Calculated properties

Crystal	Theory	Result
AlI/Mo(321)	rev-vdW-DF2	change in zero-point energy upon adsorption 0.04 eV; net Bader charge of the adsorbate 0.17 e; work-function difference between the surface with and without the adsorbate, one adsorbate per 1.11 nm² -0.17 eV; maximum harmonic vibrational wavenumber of the adsorbate 306 cm-1
C6H6 adsorbed on Ru(10-15)	rev-vdW-DF2	change in zero-point energy upon adsorption -0.05 eV; net Bader charge of the adsorbate -0.32 e; work-function difference between the surface with and without the adsorbate, one adsorbate per 1.35 nm² -0.50 eV; maximum harmonic vibrational wavenumber of the adsorbate 3093 cm-1